Task: estimate the vdW-DF2 result for aniline adsorbed on bare θ-TaN(0001), ending in Ta (coverage 1.12 × 10¹⁴ cm⁻², molecular state) (remark: the same calculation in r2SCAN+rVV10 missed its lab check; the surface is metastable, as it has a lower form).
Answer: E_ad (negative values indicate attraction to the surface) -1.89 eV

Q: What does optB88-vdW//rev-vdW-DF2 give for Ir(acac)(CO)2 adsorbed on Ir(111) precovered with 5.0 O per nm² (1.61 nm² cell, acac: acetylacetonate) (remark: the same calculation in rev-vdW-DF2 missed its lab check on clean surfaces)?
A: The adsorption energy, with more negative values meaning stronger binding is -2.53 eV and the ΔΔE_ads vs. clean surface (positive = weaker binding) is 0.47 eV.

Task: estimate the RPA+rSE@PBEsol//r²SCAN+rVV10 result for AlMe2Cl adsorbed on β-Si3N4(0001) with 6.0 NH2 and 6.0 NH per nm² (coverage 0.67 × 10¹⁴ cm⁻², molecular state) (remark: not checked against measurements; counts from the monomer, though the vapour can be largely dimers).
Answer: E_ad (negative values indicate attraction to the surface) -1.69 eV

Task: estimate the r²SCAN+rVV10 result for BF3 adsorbed on H-terminated Si(100)-(2×1) with one H per dimer atom (coverage 0.85 × 10¹⁴ cm⁻², molecular state) (remark: not checked against measurements).
Answer: E_ad (negative values indicate attraction to the surface) -0.22 eV

Q: What does rev-vdW-DF2 give for the WOBr/W(110) adsorption system (remark: this method missed its lab check)?
A: The adsorption energy, with more negative values meaning stronger binding is -6.75 eV and the E_f (vs. W(s), HBr(g), H2O(g), H2(g)) is -2.72 eV.

Q: What does rev-vdW-DF2//r²SCAN+rVV10 give for Sn(NEtMe)4 adsorbed on hydroxylated α-Al2O3(0001), with 15.3 bridging OH per nm² (coverage 0.73 × 10¹⁴ cm⁻², molecular state) (remark: not checked against measurements)?
A: The E_ad (negative values indicate attraction to the surface) is -0.94 eV.

Q: What does ωB97M-V//r²SCAN+rVV10 give for Hf(NMe2)4 adsorbed on chlorinated monoclinic HfO2(-111), with 2.3 terminal Cl and 6.9 bridging Cl per nm² (coverage 0.76 × 10¹⁴ cm⁻², molecular state) (remark: not checked against measurements)?
A: The E_ad (negative values indicate attraction to the surface) is -0.83 eV.

Task: estimate the optB88-vdW result for thiophene adsorbed on bare C54-TiSi2(001) (coverage 0.64 per nm², intact) (remark: not checked against measurements; the thin slab distorts; the surface is metastable, as it has a lower form).
Answer: E_ad (negative values indicate attraction to the surface) -1.73 eV

Task: estimate the optB88-vdW//rev-vdW-DF2 result for SiI3CH3 adsorbed on Si-terminated t-MoSi2(112) (remark: the same calculation in rev-vdW-DF2 missed its lab check).
Answer: adsorption energy, with more negative values meaning stronger binding -0.89 eV and formation energy w.r.t. CH4(g) + SiH4(g) + HI(g) + H2(g) -2.90 eV

Q: What does r²SCAN+rVV10 give for O3 adsorbed on amorphous SiO2 with 4.1 F per nm² (coverage 0.69 per nm², intact) (remark: not checked against measurements; one small patch, and a learned potential made the glass; the surface is metastable, as it has a lower form)?
A: The E_ad (negative values indicate attraction to the surface) is -0.38 eV.

Q: What does optB88-vdW//rev-vdW-DF2 give for Al(CH3CH(CH3)O)(C2H5)2 bound to the Al termination of γ-TiAl(110) (remark: the same calculation in rev-vdW-DF2 missed its lab check; some starts fell apart, so it may be short-lived)?
A: The adsorption energy, with more negative values meaning stronger binding is -2.10 eV and the E_f (vs. Al(s), CH4(g), H2O(g), H2(g)) is 1.83 eV.

Task: estimate the RPBE-D3//r²SCAN+rVV10 result for pyridine adsorbed on bare wurtzite ZnO(10-10) (coverage 0.75 × 10¹⁴ cm⁻², molecular state).
Answer: E_ad (negative values indicate attraction to the surface) -1.38 eV